compound  space group  system  theory  remark  effective mass of electrons [m₀]
Re2SSeTe2  P-1  sheet, 1 layer  HISS  -  1.15
In$_4$AlP$_3$As$_2$  No. 119  -  DFT-PBEsol  doubtful: it relaxed to a cell whose proportions differ from the given one's by over 8%  0.05
alpha-zirconium chloronitride  -  nanosheet, 3 layers  rVV10  -  0.37
BaSrCuSi$_2$O$_7$  No. 4  -  DFT-PBEsol  doubtful  1.48
MgPSe$_3$  No. 148  -  HSE06+D3  doubtful: two programs disagree under rVV10  0.60
BiSb$_3$Te$_6$  No. 11  -  DFT-PBEsol  doubtful: the gap is so narrow that the bands may be inverted  0.18
Mo4Te5S3  Cm  -  GLLB-SC  doubtful  0.80
MgCd2SSe2  Immm  -  DFT (r2SCAN)  doubtful  0.24